1. 4H-SiC, pair made of boron on the silicon site and magnesium on the silicon site, ground-state structure at each charge state q: DFT-r2SCAN (remark: the spin is unsure; not checked against measurements) relaxation volume in charge state -1 with the Fermi level at the valence band maximum 0.9 Å3, relaxation volume in charge state -1 with the Fermi level at the conduction band minimum 0.6 Å3, gradient of formation energy against tensile biaxial strain, (001) plane, charge -1, p-type limit (E$_F$ at VBM) 45 meV/%, strain sensitivity of the defect formation energy under [100] uniaxial tensile stress, signed minimum over orientations (q = -1, Fermi level at VBM) 6 meV/%, maximum strain derivative of the defect formation energy over orientations, uniaxial tension along [100], charge state -1, Fermi level at the VBM 41 meV/%